## Cu4Ti3Al (Im-3m)
EAM (force field) results
minimum optical phonon frequency ω_min at the Γ point (imaginary modes negative): -35.43 1/cm